alpha-cristobalite SiO2(101) with mixed OSiMe3/OH termination (2.4 and 2.4 groups/nm², respectively), band of the Si-O stretch of OH bonded to Si (mixed with the motion of the slab's own bonds; 2 modes per cell) at the reacting site before the step O-H* + HfCl4 → O-HfCl3* + HCl, A_cell = 1.6 nm²; rev-vdW-DF2 (remark: not checked against measurements; one of several forms of this termination); IR band intensity per simulation cell (electric field along the surface normal) 18 km/mol
clean 2×1-reconstructed Si(001) surface, band of the Ge-H stretch of GeH bonded to three Si (one mode per cell) at the reacting site after the step H2O(g) → OH* + H* (at the two atoms of one dimer (bare Si and bare Ge)), A_cell = 2.4 nm²; rev-vdW-DF2 (remark: not checked against measurements; the product may have lower forms); IR band intensity per simulation cell (electric field along the surface normal) 24 km/mol
β-Si3N4(0001) with 6.0 NH2 and 6.0 NH per nm², band of the symmetric Si-O stretch of O bonded to C and Si (mixed with the Si-C stretch of CH2 bonded to C and Si; skeletal bend at Si bonded to C, N and two O; the higher in wavenumber of 2 such; one mode per cell) at the reacting site after the step N-H* + Si(nPr)(OMe)3 → N-Si(nPr)(OMe)2* + MeOH, 1.5 nm² cell; r2SCAN+rVV10 (remark: not checked against measurements; the product may have lower forms); IR band intensity per simulation cell (electric field along the surface normal) 3.6 km/mol
amorphous InGaZnO4 surface with 6.9 OH groups per nm², band of the O-H stretch of weakly hydrogen-bonded OH bonded to Ga and In (one mode per cell) at the reacting site before the step O-Si(SiCl3)Cl2* + H2O → O-Si(SiCl3)Cl(OH)* + HCl (earlier: Si2Cl6 binds at O-H and loses Cl as HCl; SiCl3 = trichlorosilyl), A_cell = 1.2 nm²; GGA-PBEsol (remark: not checked against measurements; one small patch, and a learned potential made the glass; rough, from few k-points); in-plane infrared intensity I_x + I_y per cell 470 km/mol
Ru(0001) with 0.25 ML of O in hcp hollows, (2×2), band of the symmetric Ru-O stretch of O bonded to Al and three Ru (one mode per cell) at the reacting site after the step AlMe3 → AlMe2* + Me*, A_cell = 1.0 nm²; rev-vdW-DF2 (remark: not checked against measurements; the product may have lower forms); IR band intensity per simulation cell (electric field along the surface normal) 0.8 km/mol